formula  symmetry  theory  result
La5Fe2Bi  Fmmm  DFT-r2SCAN  DOS at EF with SOC 0.62 per eV per atom
ScTa2Ru  Immm  DFT-r2SCAN  DOS at EF with SOC 0.70 per eV per atom; atomisation energy per atom including spin-orbit effects 6.56 eV per atom